Computed values

transition-state theory on rev-vdW-DF2//r2SCAN+rVV10 predicts that the reaction Hf(NEtMe)4 → HfC12H32N4(H)* (in which the surface's O-H bond parts, with what it took from the surface in brackets; Hf(NEtMe)4 = tetrakis(ethylmethylamido)hafnium) at a full inhibitor layer of trimethoxy(propyl)silane (bound by Si(nPr)(OMe)3 + H* → SiC5H13O2* + CH4O; 2.5 per nm²) on OH-terminated amorphous HfO₂ (6.7 OH nm⁻²) (10 Pa gas pressure, 1.19 nm² cell) (remark: not checked against measurements; an unconfirmed saddle; one patch of a glass that a learned potential made; other bonds change too; the product can fall back, so it assumes a further step that takes 1 s; with estimated vibrations) has a log10 of the net rate per site in s⁻¹, ignoring competing reactions (250 °C) of -23.8 and a log10 of the net rate per site in s⁻¹, ignoring competing reactions (350 °C) of -22.9.